MnPSe4 [C2/m]
functional: SevenNet-0 (machine-learned potential)
remark: doubtful: it includes the strain energy of another functional's geometry
ΔHf: -0.10 eV atom⁻¹

BaIrP [Cmce]
functional: PET-MAD-S 1.6 (machine-learned potential)
V/N: 24.7 Å3/atom

Zn2CdS3 [Cmc21], (110)-oriented surface, 5.8 Å slab
functional: r²SCAN
avg. NN distance rNN: 2.308 angstrom
film thickness (nucleus to nucleus): 4.063 angstrom
shortest interatomic distance d_min: 2.242 angstrom

Ba3Hf2InO9 [P-3m1], Sr at the Ba position (Sr_Ba) (site 1 of 2), sublattice concentration 1/6
functional: r2SCAN+D3(BJ)-ATM
energy of substitution: 0.25 eV

ZrGeO4 [I41/a], Mn substituting for Ge, 1 in 4
functional: r2SCANh
theoretical largest eigenvalue gap in the neighborhood of the Fermi level: 2.759 eV
theoretical electronic gap between occupied and empty levels: 2.759 eV
M_tot per cell: 3 μ_B
highest spin moment of any atom: 2.591 μ_B

Nb2WMoSe8 [P-6m2], Bi substituting for Nb, 1 in 6
functional: GFN1-xTB (tight binding)
remark: doubtful: it relaxed to a cell whose proportions differ from the given one's by over 8%
density of states within about 0.4 eV of the Fermi energy: 0.522 states/eV per atom

Ge2Si3 [I41], Ga at the Si position (Ga_Si) (next to 1 Ge and 3 Si), sublattice concentration 1/24
functional: PBEsol
remark: doubtful
energy of substitution: 0.45 eV

Ag4Al3 [Immm], (100)-oriented surface, 6.1 Å slab
functional: PBEsol
remark: doubtful
density of states within about 0.2 eV of the Fermi energy: 0.449 states/eV per atom